Calculations on the reaction O-Sb(OEt)2* + H2O + H2O → O-Sb(OH)(OEt)* + EtOH + H2O (co-reactant's ligand exchange; following O-H* + Sb(OEt)3 → O-Sb(OEt)2* + EtOH; the grafted Sb is bonded to one O of the surface) on alpha-cristobalite SiO2 (101) surface, single silanol coverage 4.9 /nm² (1.63 nm² cell) with ωB97M-V//r2SCAN+rVV10 with a CCSD(T) cluster correction (remark: r2SCAN+rVV10 missed its lab check on barriers) yield an energy barrier measured from the adsorbed state of 1.01 eV, a transition-state energy relative to the separated reactants of -0.22 eV, a reverse activation barrier measured from the adsorbed final state of 0.23 eV and an energetic span δE, max(E_j − E_i) with state j after state i, desorption included of 1.54 eV.

Calculations on the reaction WOCl4(g) + CH3OH(g) → W(s) + CO(g) + 1/2 O2(g) + 4 HCl(g) with optB88-vdW//rev-vdW-DF2 (remark: this method missed its lab check, putting depositions too far uphill) yield a reaction energy (electronic) of 5.58 eV, a Δ_rG at 200 °C, p_i = 1 bar for every gas of 2.87 eV, a Δ_rG at 300 °C, p_i = 1 bar for every gas of 2.40 eV and a Δ_rG at 400 °C, p_i = 1 bar for every gas of 1.93 eV.

Calculations on the reaction O-Hf(C5H5)(NMe2)2* + H2O → O-Hf(C5H5)(NMe2)(OH)* + HNMe2 (co-reactant's ligand exchange; following O-H* + HfCp(NMe2)3 → O-Hf(C5H5)(NMe2)2* + HNMe2; the grafted Hf is bonded to one O and one OH of the surface) on OH-terminated amorphous HfO2 (6.7 OH/nm²) (1.19 nm² cell) with HSE06-D3(BJ)//r2SCAN+rVV10 (remark: not checked against measurements; one patch of a glass that a learned potential made) yield a binding energy before reaction (negative if bound) of -0.81 eV, an energy of the separated products relative to the separated reactants of -0.86 eV, a ΔE_rxn from the separated reactants to the adsorbed products, prior to desorption of -1.56 eV and an energy of desorption of the gaseous product of 0.70 eV.

Calculations on oxygen vacancy near the a-La2O3/a-SiO2 interface (1.8 Å into the amorphous La2O3 from interface 1, at a site bonded to 4 La, Fermi level at the VBM of amorphous La2O3, against O2 molecules) with HSE06 (remark: one site in one model; a nearby site is lower; a lower state of another sort isn't counted; not checked against measurements) yield an E_f (q = +1) of 2.21 eV.

Calculations on P (space group Cmce) (black-phosphorus-type structure, axes a < c < b, in shear on (010) along [101], other stresses relaxed) with rev-vdW-DF2 yield a τ_true at shear strain γ = 14% of 0.75 GPa, a τ_true at shear strain γ = 14.9% of 0.73 GPa, a τ_true at shear strain γ = 15.8% of 0.70 GPa and a τ_true at shear strain γ = 17.5% of 0.60 GPa.

Calculations on an O atom (in HOZn; bonded to H and Zn, and to Ga of the surface; accepting an H bond from O) of the adsorbed product of the step O-ZnEt* + H2O → O-Zn(OH)* + C2H6 (earlier: ZnEt2 binds at O-H and loses Et as C2H6) on (010) β-Ga2O3 hydroxylated to 5.8 bridging and 5.8 terminal OH/nm² (coverage 0.73 per nm²) with PBEsol ΔSCF on r2SCAN+rVV10 geometries (remark: not checked against measurements; the product may have lower forms) yield a XPS chemical shift of O 1s vs. O bonded to 2 H in H2O(g) of -2.59 eV.

With r2SCAN, we obtain for an O atom (bonded to 1 In and 3 Zn; 3.11 Å from the defect) at interstitial H (charge -1; as H on metal; nearest metals In at 1.8 Å, Zn at 2.5 Å, Zn at 2.6 Å, Zn at 2.7 Å and Zn at 3.2 Å) in amorphous indium zinc oxide with an atomic In:Zn ratio of 1:3 (remark: such values missed their lab check; a learned potential made the glass; usually not the lowest form at this charge) an oxygen-17 quadrupolar coupling C_Q of -1.80 MHz and a η_Q of 0.74.

With HSE06 ΔSCF, we obtain for a Hf atom (bonded to 7 O at 2.07 to 2.25 Å; 5.8 Å from the defect's centre; 3.7 Å into the orthorhombic Hf0.5Zr0.5O2 from the interface) at interstitial H (charge +1; 3.9 Å into the orthorhombic Hf0.5Zr0.5O2 from the interface) in a stack of orthorhombic Hf0.5Zr0.5O2(100) on amorphous SiO2 (remark: atoms' shifts narrowly missed their lab check; one small model of the interface; the alloy is an ordered stand-in; the frozen core made Hf's shifts 21% too large in test molecules) a Hf 4f CLS referenced to the mean line inside the orthorhombic Hf0.5Zr0.5O2 without the defect of 0.11 eV.

With PBEsol (partly with r2SCAN force constants) + T-matrix and Boltzmann transport, we obtain for Ru on Al's site in zinc-blende AlP (space group F-43m) (charge +1, no free-carrier scattering, 1e20 defects/cm³) (remark: the same calculation in r2SCAN missed its lab check on dopants that give free carriers) a κ_lat at 300 K with the defects modeled as pure mass disorder of 42.7 W/m-K.

With rev-vdW-DF2, we obtain for the band of the antisymmetric Mo-O stretch of O bonded to Mo (one mode per cell) at the reacting site after the step Ge-H* + MoO2Cl2 → Ge-MoO2Cl* + HCl on H-terminated Ge(111) (one H per surface Ge atom) (1.2 nm² cell) (remark: the product may have lower forms) an ω_harm of 942 cm⁻¹.

With r2SCAN+rVV10 on rescaled r2SCAN geometries, we obtain for vacancy-trapped sulfur in hexagonal Ru (space group #194) (remark: not checked against measurements; the small cell strains the interstitial, raising its energy) a log10 of the vacancy-to-host-atom ratio at which half of the sulfur is trapped at 100 °C of -71.8, a log10 of the vacancy-to-host-atom ratio at which half of the sulfur is trapped at 400 °C of -40.7 and a log10 of the vacancy-to-host-atom ratio at which half of the sulfur is trapped at 800 °C of -26.3.

With ωB97X-D3(BJ), we obtain for the reactant complex of the gas-phase oxidative addition TaHCp2 + HF → TaH2Cp2F (triplet) an entropy relative to the separated reactants at 298 K and 1 bar of -116.1 J/(mol K), a q_Hirshfeld (first reactant fragment) of 0.14 e and a spin density summed over the first reactant's atoms of 1.97.

Calculations on a vacancy of As next to interstitial H in zinc-blende GaAs (space group F-43m) (net spin 0 μB at charge 0 and 1 μB at charge -1, in a metastable form at charge 0 and -1) with HSE06 (remark: one charge is never the lowest (negative U); such values missed their lab check) yield a lattice relaxation energy in charge state 0, starting from the relaxed structure of charge state -1 of 0.40 eV, a mean number of phonons emitted (Huang–Rhys factor) on relaxing in charge state 0 from the charge -1 geometry of 34, a 1D effective phonon energy ħΩ, charge 0, 0/-1 CCD of 11 meV, a 1D effective phonon energy ħΩ, charge -1, 0/-1 CCD of 12 meV and an emission FWHM at 0 K for hole capture in charge state -1 of 0.13 eV.

With r2SCAN on PBEsol geometries, we obtain for Br randomly substituted for Mo in cubic Mo (space group #229) (3.0 per 100 lattice sites) a N(E_F) of 0.56 states/(eV atom).

Calculations on the bond-breaking step that turns adsorbed CH2CHCHC into adsorbed CHCHCHC plus hydrogen adatom on Al/Ru-terminated RuAl(110) with optB88-vdW//rev-vdW-DF2 (remark: not checked against measurements) yield a surface reaction energy ΔE, each adsorbate in its own cell of -0.33 eV.

Calculations on Hf diffusion along the Σ11 (113)[1-10] symmetric tilt grain boundary in fcc Rh with RPBE (remark: the same calculation in r2SCAN missed its lab check) yield an activation enthalpy of diffusion in the [1-10] direction, including any defect formation enthalpy of 2.26 eV, an activation enthalpy of diffusion in the [33-2] direction, including any defect formation enthalpy of 2.99 eV, an activation energy in the easiest direction minus the bulk value of -1.02 eV and a Q_gb,min − Q_bulk + E_seg of -1.25 eV.